Computed values

DFT (PBE) gives the (001) surface of rock-salt ScN [Fm-3m] (13.6 Å film) a mean nearest-neighbour distance of 2.216 angstrom, a geometric slab thickness excluding atomic radii of 11.19 angstrom and a smallest interatomic separation of 2.184 angstrom.
DFT (PBE) gives trigonal Ge1 Mg1 N2 [P3m1] an a of 3.244 angstrom, a c-axis length of 5.411 angstrom, a volumetric mass density of 4.207 g/cm³, a mean nearest-neighbour distance of 1.893 angstrom and a smallest interatomic separation of 1.775 angstrom. As measured, Ge1 Mg1 N2 (Pna21) has a density of 4.41 g/cm³ (X-ray density, X-ray powder diffraction).
WC gives an isolated sheet of S2 Ta1 a work function of 5.97 eV.
revPBE gives tetragonal Br4 K2 Pd1 [P4/mmm] an enthalpy of formation of -1.34 eV/atom. Experiment gives it a formation enthalpy of -938.1 kJ/mol (298 K).
DFT (PBEsol) predicts that a neutral lithium vacancy (VLi) (6-fold site) in rhombohedral I1 Li4 N1 [R-3m] (24-site supercell) (remark: doubtful) has a calculated largest energy gap near the Fermi level of 1.708 eV.
DFT (PBE) predicts that the (010) surface of monoclinic ordered GeS0.5Te0.5 [Cm] (8.1 Å slab) has a surface energy σ of 0.19 J/m^2.
r²SCAN+rVV10 gives an isolated sheet of Br3 Cl2 F1 V2 (remark: doubtful) a CBM depth below vacuum of 5.82 eV.
r2SCAN meta-GGA gives neutral oxygen at an interstitial site (O_i) in WC-type NbN [P-6m2] (36-atom simulation cell, -0.5% equibiaxial strain parallel to (0001)) a DOS near EF (about ±0.4 eV) of 0.077 states/eV per atom.
rev-vdW-DF2 predicts that B1 InP (remark: doubtful: it includes the strain energy of another functional's geometry) has an enthalpy of formation of -0.01 eV/atom. Experimentally, InP (cubic, F-43m) has a formation enthalpy of -85 kJ/mol.
PBE+D4 gives B2 KCl [Pm-3m] (remark: doubtful: it includes the strain energy of another functional's geometry) an enthalpy of formation of -1.98 eV/atom. Experiment gives KCl (sylvite, Fm-3m) a formation enthalpy of -435.9 kJ/mol (298 K).
DFT (PBE) gives a neutral gallium vacancy (VGa) in tetragonal Al1 As2 Ga2 P1 [I-4m2] (30-site supercell) (remark: doubtful: the moment doesn't fit the electron count, so bands are partly filled on this k-mesh) a calculated largest energy gap near the Fermi level of 0.946 eV and a calculated highest occupied to lowest unoccupied eigenvalue gap of 0.000 eV.
MACE-MPA-0 (machine-learned potential) gives hexagonal Bi1 Cu1 [P6_3/mmc] an atomic volume of 21.7 Å3/atom.